* InGa3Al2As5N in Cm, No. 8: WC excess enthalpy over a mechanical mixture of Cm InGa3Al2N6 and Cm InGa3Al2As6 156.2 meV/atom